DFT results

## gas-phase protolysis Ni(tmeda)Cl2 + HN(CH3)2 → Ni(N(CH3)2)(tmeda)Cl + HCl, tmeda: tetramethylethylenediamine
ωB97X-D3(BJ) results
r_Ni–N (new bond in product 1): 1.86 Å
Mayer bond order of the new Ni-N bond in the first product: 0.90
q$_{Hirshfeld}$(Ni) in product 1: 0.25 e
new H–Cl bond length in the second product: 1.28 Å
BO_Mayer(H–Cl) of the new bond in product 2: 0.99